Computed values

Calculations on YbPt2Pb (Pmma) with r²SCAN+rVV10 yield a calculated energy gap of 0.00 eV. With PBE, we obtain for Ag on 3-plane BeTe on GaP(110) an electron barrier height of 1.66 eV, a log10 of the density of states at midgap of 13.02 per eV and cm², a work of separation W_sep of 0.741 J/m² and a pinning factor S of 0.33.